DFT results

| crystal | symmetry | method | remark | result |
|---|---|---|---|---|
| Al$_{2}$Ag$_{9}$Mg | P4/mmm | r2SCAN meta-GGA | - | Fermi-level density of states 0.27 per eV per atom |
| Sr2ZnS3 | Pnma | r2SCAN meta-GGA | - | G 31.6 GPa; E-modulus 78.9 GPa; Poisson's ratio ν 0.25; density ρ 3.94 g/cm³; K 52.3 GPa; universal elastic anisotropy (A$_{U}$) 0.23 |
| Ca2LaSnO | P4/mmm | r2SCAN meta-GGA | - | magnitude of C$_{Q}$(La) 46.3 MHz; frequency of the uppermost La NQR line 9.92 MHz; main component V$_{zz}$ of the EFG tensor at Sn 6.68 ×10²¹ V/m²; η of the EFG at Sn 0.00; main component V$_{zz}$ of the EFG tensor at O -1.97 ×10²¹ V/m²; η of the EFG at O 0.00 |
| GaTl$_{2}$F$_{8}$ | C2/m | r2SCAN meta-GGA | - | electron occupation of the 4p subshell per gallium atom 0.6; centroid of the occupied Ga 4p PDOS (E$_{F}$ = 0) -6.26 eV; electron occupation of the 2p subshell per fluorine atom 5.5; centroid of the occupied F 2p PDOS (E$_{F}$ = 0) -4.97 eV |
| GeIrSe4 | C2/m | r²SCAN+rVV10 | metallic, and in good metals electrons carry most of the heat | ratio of bulk modulus to shear modulus 2.78; longitudinal sound velocity v$_{L}$ 3.15 km/s; transverse sound velocity 1.56 km/s; average sound speed v$_{avg}$ 1.75 km/s; θ$_{D}$ 187 K; glass limit of κ$_{lat}$ 0.45 W/m·K |
| PdSrO$_{2}$ | Cmcm | r2SCAN meta-GGA | - | first-neighbor distance r(Pd–O) 2.04 Å; first-neighbor distance r(Sr–O) 2.52 Å |
| Ca2LaYTe4 | P2/m | r²SCAN+rVV10 | - | first-neighbor distance r(Ca–Te) 3.10 Å; first-neighbor distance r(Y–Te) 3.13 Å; first-neighbor distance r(La–Te) 3.21 Å |
| IrAg$_{3}$Cl$_{8}$ | C222 | r²SCAN+rVV10 | - | magnetic moment per atom 0.0 μ_B/atom |
| Ca2ZnBi2 | P21/c | r²SCAN+rVV10 | - | electron occupation of the 3d subshell per zinc atom 10; centre of gravity of the occupied Zn 3d states with respect to the top of the valence band -7.94 eV; electron occupation of the 6s subshell per bismuth atom 1.8; centre of gravity of the occupied Bi 6s states with respect to the top of the valence band -11.07 eV; electron occupation of the 6p subshell per bismuth atom 4.7; centre of gravity of the occupied Bi 6p states with respect to the top of the valence band -2.30 eV |
| In$_{2}$Au$_{6}$La | Immm | r2SCAN meta-GGA | - | main component V$_{zz}$ of the EFG tensor at La 4.63 ×10²¹ V/m²; η of the EFG at La 0.14; magnitude of C$_{Q}$(La) 23.1 MHz; frequency of the uppermost La NQR line 4.94 MHz; main component V$_{zz}$ of the EFG tensor at In -10.4 ×10²¹ V/m²; η of the EFG at In 0.80 |
| InNi$_{2}$Y$_{6}$ | Immm | r2SCAN meta-GGA | - | elastic stiffness C44 25.5 GPa; elastic stiffness C55 23.5 GPa; elastic stiffness C66 27.4 GPa |
| TaCaBa$_{2}$O$_{6}$ | C2/m | r2SCAN meta-GGA | - | density ρ 6.39 g/cm³ |